Computed values

[PBEsol + Landauer transport] bcc-Mo(110)/B1-TiN(001)/bcc-Mo(110) trilayer with 6 atomic layers of TiN, stacking sequence from the bottom, 7:5:7 surface-cell match, coherency strain at most 2.6%, relative azimuthal rotation of close-packed rows between neighbours 9° then 9° (remark: the same calculation in r2SCAN missed its lab check on sharp joins of pure metals; an idealized interface): Sharvin-corrected specific resistance = 1.45 fΩ m², mean electron reflectance = 64.4 %, Landauer conductance per unit cross-sectional area = 0.4445 ×10¹⁵ S/m²
[GGA-PBEsol] LaPdAs (space group P6_3/mmc), r2SCAN lattice parameters and atomic positions: areal ballistic conductance for transport normal to the (0001) plane = 0.0358 ×10¹⁵ S/m², areal ballistic conductance for transport normal to the (10-10) plane = 0.0799 ×10¹⁵ S/m², areal ballistic conductance for transport normal to the (11-20) plane = 0.0793 ×10¹⁵ S/m², areal ballistic conductance for transport normal to the (10-11) plane = 0.0749 ×10¹⁵ S/m²